Simulation summary

Crystal	Symmetry	Method	Remark	Formation energy referenced to the Pnma phases of CsSnBr₃ and CsSnCl₃ [meV/atom]
Cs4Sn4Br5Cl7	Pm	r2SCAN+D3(BJ)	doubtful: it includes the strain energy of another functional's geometry	5.444